Ga3ScAl2N6 (space group P31m), (10-10) slab, 9.7 Å thin film by GGA-PBE -> theoretical band gap 2.4 eV